Calculated properties

| compound | space group | case | functional | remark | result |
|---|---|---|---|---|---|
| tetragonal PbTiO3 | - | sheared by +1.5% between the [110] and [001] axes | GGA-PBEsol | doubtful: it relaxed to a cell whose proportions differ from the given one's by over 8% | energy relative to the unstrained cell 0.488 meV/atom; shear stress 0.822 GPa |
| CuAlGaS3Br | Cm | sheared by +1.5% between the [001] and [010] axes | r²SCAN | - | energy relative to the unstrained cell 0.424 meV/atom; shear stress 0.422 GPa |
| cubic ScN | - | uniaxially strained by +1.5% along [111] | PET-MAD-S 1.6 (machine-learned potential) | - | energy relative to the unstrained cell 3.173 meV/atom; uniaxial stress, positive in tension 6.024 GPa |
| Mo2Ru4AgAl | R-3m | uniaxially strained by -1.2% along [0001] | PET-OMat-S (machine-learned potential) | - | energy relative to the unstrained cell 1.829 meV/atom; uniaxial stress, positive in tension -3.380 GPa |
| beta-Ga2O3 | C2/m | biaxially strained by -4.5% in the (001) plane, cell otherwise fixed | GFN1-xTB (tight binding) | - | energy relative to the unstrained cell 44.84 meV/atom; mean in-plane stress, positive in tension -15.68 GPa |
| TeSeO6 | R-3 | uniaxially strained by -1.2% along [0001] | GGA-PBEsol | - | energy relative to the unstrained cell 1.062 meV/atom; uniaxial stress, positive in tension -2.648 GPa |
| YZrIr2Al | I-4m2 | uniaxially strained by -2.4% along [001] | HSEsol+SOC | doubtful | energy relative to the unstrained cell 5.189 meV/atom |
| AgCuGa2Te3S | Cm | -1.5% biaxial strain in the (001) plane | r2SCAN+SOC | - | energy relative to the unstrained cell 2.455 meV/atom; mean in-plane stress, positive in tension -1.009 GPa |